Calculated properties

formula, space group, system, method, remark, result
C3 W2 Zr2, R-3m, -, PET-OMat-S (machine-learned potential), -, lowest Γ-point phonon frequency excluding acoustic modes (imaginary reported as negative) 74.55 cm^-1
Ag5 Au1 Cu2, I4/mmm, -, r²SCAN+SOC, -, electronic DOS in a window of about ±0.2 eV centered on the Fermi energy 0.264 states/eV per atom
Cs2 I4 Se1, I4/mmm, "ε_biax = +3% in the (001) plane, all other strains zero", DFT (LDA), -, E(ε) − E(0) 5.345 meV atom⁻¹; avg. in-plane stress (+ = tension) 0.619 GPa
Hf1 Mg1 O6 Sc2, R3, -, DFT-r2SCAN, doubtful, conduction-band effective mass 2.32 m_e
Cl1 H1 Na2 O1, P4mm, -, optB88-vdW, -, atomic volume 15.6 A^3/atom
Cd2 Hg1 Te4 Zn1, P3m1, -, PET-OMAD-S (machine-learned potential), -, C44 12.65 GPa; ν (Hill average) 0.345; polycrystalline longitudinal sound velocity 3.101 km s⁻¹; transverse elastic wave velocity in the polycrystal 1.508 km s⁻¹; Debye temperature from elastic constants 157.6 K
NbB3, R-3m, -, DFT-PBEsol, -, C33 404.8 GPa; C44 197.4 GPa; ν (Hill average) 0.193; polycrystalline longitudinal sound velocity 9.711 km s⁻¹; transverse elastic wave velocity in the polycrystal 5.989 km s⁻¹; Debye temperature from elastic constants 920.2 K
orthorhombic GdScO3, -, "uniaxial ε_[100] = +3%, ε_⊥ = 0", DFT-HSE06, -, lowest Γ-point phonon frequency excluding acoustic modes (imaginary reported as negative) 80.00 cm^-1
C6 Si3 Ta2 Zr1, P3m1, -, optB86b-vdW, -, calculated VBM–CBM gap 0.00 eV
B2 Hf1 Pt2, I4/mmm, -, r²SCAN+rVV10, -, atomic volume 12.4 A^3/atom
Cd1 Mg1 O3 Zn1, P63mc, -, DFT-PBEsol, doubtful, static k value 9.8
Cu1 Ni1 Si2 Zr1, I-4m2, -, DFT-HSE06, without LO-TO splitting, highest Γ-point phonon frequency 509 cm^-1
ZrTiB4, P6/mmm, 1 + 1 superlattice, DFT-PBEsol, -, "electronic DOS in a window of about ±0.4 eV centered on the Fermi energy 0.128 states/eV per atom; intraband plasma frequency ω_p (isotropic average) 3.940 eV; ab-plane unscreened plasma frequency 4.129 eV; unscreened plasma frequency along c 3.533 eV; product of resistivity and electron mean free path, averaged over directions 23.40 10⁻¹⁶ Ω m²; ρλ figure of merit for basal-plane transport 20.67 10⁻¹⁶ Ω m²"
Ag1 C1 Cs1 Si1, Ama2, -, DFT-PBEsol, doubtful, harmonic mean of the directional hole effective masses 2.881 m_e
Hg1 Mg3 S4, Cmmm, applied [100]–[010] shear of +3.6%, SevenNet-l3i5 (machine-learned potential), without LO-TO splitting, highest Γ-point phonon frequency 274 cm^-1
Cl2 F2 V1, P2/c, pressure: 4.5 GPa, HSE12, -, calculated VBM–CBM gap 2.37 eV
Ga2 Ge1 Rb2 Si1, P-6m2, "biaxial ε_∥ = +2%, (0001) plane", SCAN, -, atomic volume 30.5 A^3/atom
Al2 Ni4 Y1 Zr1, P-6m2, -, BLYP, -, E_f -0.67 eV atom⁻¹
Ge5SSeTe3, Cm, "+2% biaxial strain in the (001) plane, other dimensions held", HISS+SOC, -, calculated VBM–CBM gap 0.63 eV
Cr2 Tl1, I4/mmm, -, DFT (LDA), -, lowest Γ-point phonon frequency excluding acoustic modes (imaginary reported as negative) 123.3 cm^-1
Ag2 Mg1 Sr1 Zn2, P-3m1, -, HSE03, -, electronic DOS in a window of about ±0.2 eV centered on the Fermi energy 0.367 states/eV per atom
In1 Li1 Rh2, Fm-3m, -, PBEsol+SOC, -, electronic DOS in a window of about ±0.2 eV centered on the Fermi energy 0.839 states/eV per atom; average band velocity magnitude at E_F 4.488 10⁵ m/s
Co6 Nb1 Ta1, P4/mmm, -, DFT-PBEsol, -, shear modulus (VRH average) 149.4 GPa; E_VRH 378.0 GPa; C11 410.0 GPa; C12 197.3 GPa; C13 197.1 GPa; C33 410.8 GPa
Ge1 Pd1, P213, -, DFT-HSE06, -, E_f -0.44 eV atom⁻¹
K1 Na2 P1, Immm, -, DFT-r2SCAN, -, mean clamped-ion dielectric constant 5.779; mean long-wavelength refractive index 2.404
Hf1 Ir1 Li1 Sn1, F-43m, -, DFT-r2SCAN, -, atomic volume 16.5 A^3/atom
Be1 P1 Rb1, P63/mmc, -, DFT-r2SCAN, -, conduction-band effective mass 0.37 m_e
Ag1 In1, Amm2, -, DFT-r2SCAN, doubtful, electronic DOS in a window of about ±0.2 eV centered on the Fermi energy 0.352 states/eV per atom
SrAl2Te4, P4/nbm, -1% biaxial strain in the (110) plane, DFT-HSE06, -, calculated VBM–CBM gap 2.11 eV
P1 S1 Sc2, C2/m, -, TPSS, -, electronic DOS in a window of about ±0.4 eV centered on the Fermi energy 0.379 states/eV per atom
Lu2PdAg, P4/mmm, -, DFT-HSE06, -, calculated VBM–CBM gap 0.00 eV
Ca4H7F, P-43m, -, DFT-HSE06, doubtful: it includes the strain energy of another functional's geometry, mixing enthalpy with respect to Fm-3m CaF2 and Fm-3m CaH2 0.347 meV atom⁻¹